Computed values

Compound & Theory & Remark & Result \\
\hline
film of largely disordered Mg on Al₂O₃, with 4.5 interfacial O atoms per nm² & r2SCAN & a learned potential made the glass & Φ_m,vac (separated metal slab) 3.574 eV \\
largely disordered HfPt on amorphous HfO2 & r2SCAN & a learned potential made the glass & Φ_m,vac (separated metal slab) 3.513 eV; rigid work of separation 4.141 J m⁻² \\
film of Pd₃Sr on HfO₂ & r2SCAN & a learned potential made the glass & Φ_m,vac (separated metal slab) 2.759 eV; rigid work of separation 2.180 J m⁻² \\
film of crystalline TiWN₂ on ZrO₂, with 2 interfacial O atoms per nm² & r2SCAN & a learned potential made the glass & Φ_m,vac (separated metal slab) 4.613 eV; rigid work of separation 3.612 J m⁻² \\